r²SCAN gives Cs4PrAc3O8 (R-3m) a ΔEf of -2.72 eV/atom. r²SCAN gives Mo5NbTa6 (Cmmm) a ΔEf of -0.16 eV/atom.